DFT results

crystal; space group; case; functional; remark; isotropic ⁶⁹Ga hyperfine coupling a [MHz]; axial ⁶⁹Ga hyperfine coupling b (A∥ = a + 2b) [MHz]
wurtzite GaN; P6₃mc; phosphorus–iron complex (PN–FeGa), charge -1, spin 2, about Cs symmetry, nucleus: Ga with 4 N at 1.90 to 1.96 Å, 3.27 Å from the atom with the most spin, mean of 2 alike; PBEsol on HSE06 geometries; the isotropic part lacks core polarization; 11.3; 0.76
zinc-blende GaAs; F4̄3m; gallium–gallium complex (GaAs–GaAs), charge +1, spin 1/2, about Cs symmetry, nucleus: Ga with 4 Ga at 2.56 to 2.91 Å, part of the defect and with the most spin; HSE; "the ground state is unsure; the isotropic part lacks core polarization"; -184; 81.2
monoclinic Ga₂O₃; -; lithium–carbon complex (Liᵢ–C_O), charge 0, spin 1/2, on the O site with 4 Ga at a mean 2.01 Å, about C1 symmetry, nucleus: Ga with 5 O at 1.92 to 2.12 Å and 1 C at 2.23 Å, 2.23 Å from the atom with the most spin; PBEsol on HSE06 geometries; "this charge is never the stable one; the isotropic part lacks core polarization"; 309; 25.6